Compound, Space group, Method, Formation energy from the elements [eV/atom]
Ru6TaZr5, Immm, DFT (r2SCAN), -0.66